DFT results

At the SCAN level, monteponite (CdO) (external pressure of 16 GPa) shows a theoretical bandgap energy of 0.2 eV. Measurements on CdO (Fm-3m) at ambient pressure find an optical gap of 2.3 eV (direct).
At the GW (G₀W₀@PBE) level, rhombohedral Li2SbVO6 in R-3 shows a theoretical bandgap energy of 2.9 eV.
According to DFT (PBEsol), tetragonal Ga2AlP3 in I-4m2 ((001) plane strained biaxially by -0.75%) has a theoretical bandgap energy of 1.4 eV.
At the PBE0@PBE level, rhombohedral ordered Ga0.5Al0.5Sb in R3m (uniaxially strained by -4.5% along [11-20], zero transverse strain) shows a theoretical bandgap energy of 1.5 eV.
According to RPBE, tetragonal YAgOS in I-4m2 (remark: doubtful: so small a gap may close between the k-points) has a theoretical bandgap energy of 0.1 eV.
At the r2SCAN0 level, trigonal Li3LaBi2 in P-3m1 ((0001) plane strained biaxially by -1%) shows a theoretical bandgap energy of 1.0 eV.
According to optB88-vdW, orthorhombic Ba2Fe4S3Se3 in Amm2 (+1.5% shear deformation between [010] and [001]) (remark: doubtful) has a theoretical bandgap energy of 0.0 eV.
According to GW (G₀W₀@PBE), tetragonal LaTaO4 in P-4m2 has a theoretical bandgap energy of 3.3 eV.